Computed values

ZnInGaO4 (R3m), Sr incorporated on the In sublattice, ordered model, charge -1, no free-carrier scattering, 1e20 defects/cm³; r2SCAN + T-matrix and Boltzmann transport (remark: this method missed its lab check on dopants that give free carriers; the defect's scattering is probably a little low; the real, disordered material conducts heat much less well); lattice thermal conductivity at 300 K (perpendicular to c): 25.5 W/(m K); lattice thermal conductivity at 300 K (along c): 16.4 W/(m K)
cubic diamond (C), substitutional W, charge +2, W relaxed off the site, no free-carrier scattering; r2SCAN + T-matrix and Boltzmann transport (remark: this method missed its lab check on dopants that give free carriers; rough, as it's largely extrapolated to long waves); lattice thermal conductivity at 300 K (1e21 defects/cm³): 71.4 W/(m K)
α-Ga2O3, Cr incorporated on the Ga sublattice, neutral, 3 unpaired electrons, 1e20 defects/cm³, averaged over directions; PBEsol (partly with r2SCAN force constants) + T-matrix and Boltzmann transport (remark: the same calculation in r2SCAN missed its lab check; leaves out scattering by the defect's spin or reorientation); lattice thermal conductivity at 300 K (with only the defect's mass change): 15.2 W/(m K); lattice thermal conductivity at 300 K (with only the defect's force-constant change): 15.0 W/(m K)
zinc-blende InAs (F-43m), Co on In's site, charge -1, 3 unpaired electrons, no free-carrier scattering; HSE06 (partly with r2SCAN force constants) + T-matrix and Boltzmann transport (remark: the same calculation in r2SCAN missed its lab check on dopants that give free carriers; the defect's scattering is probably a little low; leaves out scattering by the defect's spin or reorientation); lattice thermal conductivity at 300 K (1e17 defects/cm³): 27.3 W/(m K); lattice thermal conductivity at 300 K (1e18 defects/cm³): 27.2 W/(m K); lattice thermal conductivity at 300 K (1e19 defects/cm³): 26.4 W/(m K); lattice thermal conductivity at 300 K (1e20 defects/cm³): 21.5 W/(m K); lattice thermal conductivity at 300 K (1e21 defects/cm³): 11.0 W/(m K)
diamond cubic Si (Fd-3m), N interstitial, charge -1, no free-carrier scattering; r2SCAN + T-matrix and Boltzmann transport (remark: this method missed its lab check on dopants that give free carriers; rough, as an atom is too loosely held to be harmonic; its structure depends on the supercell's size); lattice thermal conductivity at 300 K (1e17 defects/cm³): 164 W/(m K); lattice thermal conductivity at 300 K (1e18 defects/cm³): 161 W/(m K); lattice thermal conductivity at 300 K (1e19 defects/cm³): 148 W/(m K); lattice thermal conductivity at 300 K (1e20 defects/cm³): 99.9 W/(m K); lattice thermal conductivity at 300 K (1e21 defects/cm³): 43.8 W/(m K)
AlSb (F-43m), Co incorporated on the Al sublattice, charge -1, 3 unpaired electrons, no free-carrier scattering, 1e20 defects/cm³; r2SCAN + T-matrix and Boltzmann transport (remark: this method missed its lab check on dopants that give free carriers; the defect's scattering is probably a little low; leaves out scattering by the defect's spin or reorientation); lattice thermal conductivity at 300 K (free paths limited by boundaries to 20 nm): 5.53 W/(m K); lattice thermal conductivity at 300 K (free paths limited by boundaries to 100 nm): 14.1 W/(m K); lattice thermal conductivity at 300 K (free paths limited by boundaries to 1000 nm): 29.8 W/(m K)
3C-SiC (F-43m), Pb incorporated on the C sublattice, charge +3, 3 unpaired electrons, no free-carrier scattering, 1e20 defects/cm³; r2SCAN + T-matrix and Boltzmann transport (remark: this method missed its lab check on dopants that give free carriers; the defect's scattering is probably a little low; leaves out scattering by the defect's spin or reorientation); lattice thermal conductivity at 300 K (free paths limited by boundaries to 20 nm): 27.7 W/(m K); lattice thermal conductivity at 300 K (free paths limited by boundaries to 100 nm): 58.8 W/(m K); lattice thermal conductivity at 300 K (free paths limited by boundaries to 1000 nm): 93.5 W/(m K)
zinc blende BN, Mg interstitial, neutral, 1e20 defects/cm³; PBEsol (partly with r2SCAN force constants) + T-matrix and Boltzmann transport (remark: the same calculation in r2SCAN missed its lab check; from a small supercell, whose images affect the defect strongly); lattice thermal conductivity at 300 K (with only the defect's force-constant change, as if it had no mass): 282 W/(m K)
ZnTe (F-43m), O on Te's site, neutral, O relaxed off the site, 1e20 defects/cm³; HSE06 (partly with r2SCAN force constants) + T-matrix and Boltzmann transport (remark: the same calculation in r2SCAN missed its lab check); lattice thermal conductivity at 300 K (free paths limited by boundaries to 20 nm): 2.16 W/(m K); lattice thermal conductivity at 300 K (free paths limited by boundaries to 100 nm): 3.79 W/(m K); lattice thermal conductivity at 300 K (free paths limited by boundaries to 1000 nm): 6.22 W/(m K)
β-Si3N4 (P63/m), interstitial Fe, charge +2, 4 unpaired electrons, no free-carrier scattering, 1e20 defects/cm³; r2SCAN + T-matrix and Boltzmann transport (remark: this method missed its lab check on dopants that give free carriers; the defect's scattering is probably a little low; leaves out scattering by the defect's spin or reorientation; this method makes the pure crystal's conductivity far too high; rough, as an atom is too loosely held to be harmonic); lattice thermal conductivity at 300 K (perpendicular to c): 96.1 W/(m K); lattice thermal conductivity at 300 K (along c): 211 W/(m K)
wurtzite GaN, La incorporated on the Ga sublattice, charge +1, 1 unpaired electron, no free-carrier scattering, averaged over directions; PBEsol (partly with r2SCAN force constants) + T-matrix and Boltzmann transport (remark: the same calculation in r2SCAN missed its lab check on dopants that give free carriers; the defect's scattering is probably a little low; leaves out scattering by the defect's spin or reorientation; rough, as its electronic state depends on the k-points; sensitive to a small gap between the defect's levels); lattice thermal conductivity at 300 K (1e17 defects/cm³): 222 W/(m K); lattice thermal conductivity at 300 K (1e18 defects/cm³): 208 W/(m K); lattice thermal conductivity at 300 K (1e19 defects/cm³): 158 W/(m K); lattice thermal conductivity at 300 K (1e20 defects/cm³): 71.5 W/(m K)
sphalerite ZnSe, Sb incorporated on the Se sublattice, charge -1, no free-carrier scattering; HSE06 (partly with r2SCAN force constants) + T-matrix and Boltzmann transport (remark: the same calculation in r2SCAN missed its lab check on dopants that give free carriers; the defect's scattering is probably a little low; the change in the bonds probably reaches beyond the atoms calculated); lattice thermal conductivity at 300 K (1e17 defects/cm³): 17.5 W/(m K); lattice thermal conductivity at 300 K (1e18 defects/cm³): 17.5 W/(m K); lattice thermal conductivity at 300 K (1e19 defects/cm³): 17.2 W/(m K); lattice thermal conductivity at 300 K (1e20 defects/cm³): 15.0 W/(m K); lattice thermal conductivity at 300 K (1e21 defects/cm³): 9.16 W/(m K)
c-BP, Ti interstitial, charge +1, 3 unpaired electrons, no free-carrier scattering, 1e20 defects/cm³; HSE06 (partly with r2SCAN force constants) + T-matrix and Boltzmann transport (remark: the same calculation in r2SCAN missed its lab check on dopants that give free carriers; leaves out scattering by the defect's spin or reorientation); lattice thermal conductivity at 300 K (with only the defect's force-constant change, as if it had no mass): 270 W/(m K)
diamond-cubic Ge (Fd-3m), interstitial P, charge -1, no free-carrier scattering, 1e20 defects/cm³; r2SCAN + T-matrix and Boltzmann transport (remark: this method missed its lab check on dopants that give free carriers; rough, as its electronic state depends on the k-points; rough, as an atom is too loosely held to be harmonic; sensitive to a small gap between the defect's levels); lattice thermal conductivity at 300 K (with only the defect's force-constant change, as if it had no mass): 35.4 W/(m K)
alpha-Al2O3 (R-3c), Sc on Al's site, charge -1, 1 unpaired electron, no free-carrier scattering, 1e20 defects/cm³, averaged over directions; PBEsol (partly with r2SCAN force constants) + T-matrix and Boltzmann transport (remark: the same calculation in r2SCAN missed its lab check on dopants that give free carriers; the defect's scattering is probably a little low; leaves out scattering by the defect's spin or reorientation; sensitive to a small gap between the defect's levels); lattice thermal conductivity at 300 K (with only the defect's force-constant change): 32.8 W/(m K)
wurtzite AlN, Pd incorporated on the Al sublattice, charge -3, no free-carrier scattering, 1e20 defects/cm³, averaged over directions; r2SCAN + T-matrix and Boltzmann transport (remark: this method missed its lab check on dopants that give free carriers); lattice thermal conductivity at 300 K (with only the defect's mass change): 149 W/(m K)